Simulation summary

tetragonal NaMgAsO4 (I-4) by DFT (r2SCAN) -> m* of holes parallel to the (001) plane 11 m0, hole effective mass along the c axis 18 m0
rhombohedral BiAsSe3 (R3m) by r2SCAN+rVV10 -> m* of holes parallel to the (001) plane 0.46 m0, hole effective mass along the c axis 0.57 m0
monoclinic Sr2LaOsO6 (P21/c) by DFT (r2SCAN) -> effective mass of holes in the b direction 2.0 m0, hole effective mass along the a axis 2.8 m0
tetragonal Ba3Lu2O5Te (P4/mmm) by DFT (r2SCAN) -> m* of holes parallel to the (001) plane 0.57 m0
orthorhombic CsGdCrS3 (Cmcm) by r2SCAN+rVV10 -> hole effective mass along the c axis 1.2 m0, hole effective mass along the a axis 37 m0, effective mass of holes in the b direction 43 m0
monoclinic Tl2HfCl4F2 (C2/m) by r2SCAN+rVV10 -> m*_h (2° off [10−1]) 0.88 m0, effective mass of holes in the b direction 3.0 m0, effective hole mass along a direction tilted 26° from the normal to the a–b plane 4.9 m0
monoclinic (NH4)2Pd(C2O4)2·2H2O (P21/c) by r2SCAN+rVV10 -> hole effective mass along the c axis 5.7 m0, effective mass of holes in the b direction 20 m0
triclinic C12H18O7 (P-1) by r2SCAN+rVV10 -> hole mass m_h at 6° off the b-axis 8.8 m0, hole effective mass m_h* at 18° from [100] 17 m0, effective hole mass along a direction tilted 19° from the normal to the a–b plane 29 m0
tetragonal BeCoI4 (I-4) by r2SCAN+U+rVV10 -> m* of holes parallel to the (001) plane 2.9 m0, hole effective mass along the c axis 2.1 m0
monoclinic Na3In3CrBr8 (C2/m) by r2SCAN+U+rVV10 -> hole effective mass m_h* at 6° from [100] 3.4 m0, effective mass of holes in the b direction 9.7 m0, effective hole mass along a direction tilted 6° from the normal to the a–b plane 12 m0
Ca3SnCl8 (R-3m) by r2SCAN+rVV10 -> m* of holes parallel to the (001) plane 1.7 m0, hole effective mass along the c axis 3.6 m0
trigonal AcRuTlH6 (P3m1) by DFT (r2SCAN) -> m* of holes parallel to the (001) plane 2.8 m0, hole effective mass along the c axis 0.36 m0
RbKAs3 (Fmmm) by r2SCAN+rVV10 -> effective mass of holes in the b direction 0.39 m0, hole effective mass along the a axis 0.45 m0, hole effective mass along the c axis 1.4 m0
monoclinic MgSc2V2O8 (C2) by r2SCAN+U -> hole effective mass m_h* at 8° from [100] 3.0 m0, effective hole mass along a direction tilted 8° from the normal to the a–b plane 6.5 m0
C13H7Cl3O2 (P-1) by r2SCAN+rVV10 -> hole effective mass along the a axis 2.4 m0, m_h* (8° from b*) 46 m0
monoclinic Ba2CeBe2P4 (C2/m) by DFT (r2SCAN) -> hole effective mass at 5° from the c axis 0.85 m0, effective mass of holes in the b direction 0.91 m0, hole eff. mass (5° from bc-plane normal) 1.6 m0